* AlInS2Se (space group No. 36): revTPSS (remark: doubtful: it includes the strain energy of another functional's geometry) E_form -0.79 eV atom⁻¹
* GeNiSn2Sr (space group No. 107): DFT (r2SCAN) N(E) within ~0.4 eV of E_F 0.310 states/eV per atom
* tantalum digermanide (space group No. 151): AM05 N(E) within ~0.4 eV of E_F 0.317 states/eV per atom
* MoMn2Ga (space group Fm-3m): DFT-PBEsol average volume per atom 12.5 Å3/atom